DFT results

When a P substitutional on O (site 1 of 3) in NaH3N2C2O3 (P21/m, monoclinic) (1/12 substitution) is calculated with r²SCAN, the substitution energy is 3.8 eV.
When the TiGa2 (001) surface (I41/amd, tetragonal) (slab thickness = 18.1 Å) is calculated with HSEsol, the work function φ is 4.1 eV.
We ran SCAN+rVV10 on KC2N5H4O6 (P1, triclinic) and found that its theoretical band-gap energy is 3.0 eV.
We ran DFT-LDA on a Bi substitutional on Se (site 1 of 4) in VSe2 (P-6m2, hexagonal) (1/24 substitution) and found that its density of states within about 0.4 eV of the Fermi energy is 0.678 states/eV per atom, its spin polarization near EF is -20.93 %, its total spin moment per cell is 9.023 μ_B and its maximum site-projected spin moment is 0.817 μ_B.